DFT results

GeSi5C6 (P3m1)
functional: r2SCAN+D3(BJ)
formation enthalpy: -0.26 eV/atom

Hf3MoZr2C2N4 (Amm2)
functional: r2SCAN
remark: doubtful: the cell and its end members may not have kept one structure
ΔH_mix relative to Hf2ZrCN2 (I4/mmm) and Mo2ZrCN2 (I4/mmm): -20.83 meV atom⁻¹

AgCuSc2S4 (I-42m)
functional: r2SCAN
bulk elastic modulus: 68 GPa

ZrSn2Se6 (R-3), on the lattice of TiSn2Se6
functional: rVV10
remark: without LO-TO splitting
top zone-centre optical mode: 225 cm^-1

Ba3Pd3Zn3Ga2Si (Cm)
functional: r2SCAN+SOC
computed band gap: 0.00 eV

CsSnCO3F (P-6m2)
functional: PBEsol
formation enthalpy: -1.78 eV/atom

MgSnPAs (I212121)
functional: PET-MAD-S 1.6 (machine-learned potential)
remark: without LO-TO splitting
top zone-centre optical mode: 332 cm^-1

RhPt2Sn (P4/mmm), -2.4% uniaxial strain along [110]
functional: PBEsol
remark: without LO-TO splitting
top zone-centre optical mode: 214 cm^-1

PbAl4Sb4S (R3m), on the lattice of CdAl4Sb4S
functional: r2SCAN
remark: without LO-TO splitting
top zone-centre optical mode: 459 cm^-1

NbRh2Zn (P4/mmm)
functional: r2SCAN
DOS within ~0.2 eV of EF: 0.761 states/eV per atom
avg. Fermi velocity vF: 4.949 10⁵ m/s
direction-averaged Drude plasma frequency: 6.465 eV
basal-plane Drude plasma energy ħω_p: 6.392 eV
unscreened plasma frequency along c: 6.609 eV
orientationally averaged ρλ figure of merit: 6.764 10⁻¹⁶ Ω m²

CaLaPdZn2 (C2)
functional: PBEsol
density: 6.370 g/cm³
average nearest-neighbor distance: 2.753 Å
average distance from Ca to its 15 nearest neighbors: 3.363 Å
average distance from La to its 15 nearest neighbors: 3.365 Å

In4NSb3 (Pmm2)
functional: PET-OMat-S (machine-learned potential)
mean atomic volume: 30.2 Å³ per atom

ScAgHfS4 (Imma)
functional: PBEsol
mean atomic volume: 21.1 Å³ per atom

AlB3N4 (P-43m), -1% uniaxial strain along [110]
functional: PBEsol
mean atomic volume: 6.9 Å³ per atom

SnGe2SeTeS (Cm)
functional: r2SCAN
remark: doubtful: it relaxed to a cell whose proportions differ from the given one's by over 8%
highest phonon frequency at q = 0 for the cell used in the calculation: 277.5 cm^-1
ΔH_mix relative to SnGe2SeTe2 (P3m1) and SnGe2SeS2 (P3m1): 12.50 meV atom⁻¹

TlCdRhI6 (P312)
functional: r2SCAN-L
formation enthalpy: -0.67 eV/atom

SrNbO2 (R-3m)
functional: PBEsol
bulk elastic modulus: 171 GPa

CdZn3Te4 (R3m), +1.5% uniaxial strain along [11-20]
functional: GW (G₀W₀@r2SCAN)
computed band gap: 2.09 eV

B1 tantalum monocarbide, -1.5% biaxial strain in the (110) plane
functional: LDA
remark: without LO-TO splitting
top zone-centre optical mode: 626 cm^-1

vanadium monoxide (VO) (P-62m)
functional: MN15-L
DOS within ~0.2 eV of EF: 0.595 states/eV per atom
degree of spin polarisation around EF: 84.69 %
highest spin magnetic moment among all atomic sites: 1.486 Bohr magnetons

Cu2Ga2Se3Te (C2), +2.4% shear strain between [100] and [010]
functional: DD-r2SCANH+SOC
computed min. direct gap: 1.122 eV

wurtzite SiGe (P63mc), at 2 GPa
functional: AM05
computed band gap: 0.49 eV
lab value: Si0.5Ge0.5 (alloy, amorphous): optical gap = 1.45 eV (film, hydrogenated a-Si,Ge:H, about 50 at.% Ge, glow discharge, Tauc plot)

CsYTlInI6 (R3)
functional: r2SCAN+SOC
formation enthalpy: -1.37 eV/atom

TiTaAlC (P63mc)
functional: BEEF-vdW
computed band gap: 0.00 eV